Compound  Space group  Case  Functional  Result
jacobsite (manganese ferrite)  -  (100) surface plane  r2SCAN+U+rVV10  IP 5.16 eV
triclinic Ca7 Ga1 O48 Pd8 Te8  P1, No. 1  -  r²SCAN  G-modulus 50 GPa; tensile modulus 130 GPa
triclinic Ag1 P2 Te6 V1  P1, No. 1  -  r2SCAN+rVV10  mean atomic volume 29.3 Å³/atom
trigonal silver palladium selenide AgPd2Se3  P-3m1, No. 164  -  HSE  calculated minimum vertical gap between the valence and conduction bands 0.39 eV; calculated energy gap including spin-orbit interaction 0.17 eV